formula  symmetry  system  method  computed VBM–CBM gap [eV]
AgAlSTe  I2_12_12_1  lattice fixed to that of AgGaSTe  HISS  2.3